When Ba3SrGe2O6 in P-3m1, trigonal (-2% equibiaxial strain in (10-10)) is calculated with B1WC, the calculated direct gap Eg,dir is 3.246 eV.
We ran DD-r2SCANH on Rb2GeH5F in I4mm, tetragonal (same cell size and shape as Rb2SiH5F) and found that its calculated direct gap Eg,dir is 4.822 eV.
We ran HSE06 on TiSnPtTe6 (titanium tin platinum telluride) in Cm, monoclinic and found that its calculated direct gap Eg,dir is 0.728 eV.
When NaCl (sodium chloride) in R3m, rhombohedral is calculated with PBEsol, the calculated direct gap Eg,dir is 4.784 eV. When NaCl (Fm-3m) is measured, the band gap is 9.0 eV (approximate, optical absorption).